Simulation summary

1. zinc-blende BeS [No. 216]: PBEsol (remark: without LO-TO splitting) highest optical phonon frequency at Γ 576 cm-1
2. HgSnS2 [No. 160], on the lattice of PbHgS2: PBE (remark: doubtful) me* 0.14 m0
3. MgZn2O3 [P3m1]: MACE-MPA-0 (machine-learned potential) volume per atom 12 A^3/atom
4. ZrO2 [P42/nmc]: SevenNet-l3i5+D3(BJ) (machine-learned potential) elastic modulus C44 25.25 GPa, VRH Poisson's ratio 0.339, longitudinal acoustic velocity (polycrystalline average) 6.537 km s⁻¹, transverse acoustic velocity vT in polycrystalline form 3.227 km s⁻¹, elastic Debye temperature θD 478.1 K; vs experiment: Poisson's ratio 0.31 (tetragonal, TZP ceramic); ZrO2 (phase not stated): longitudinal speed of sound 7020 m/s, or 7.02 km/s (ceramic, sample density 5.70 g/cm3), transverse speed of sound 3660 m/s (ceramic, sample density 5.70 g/cm3)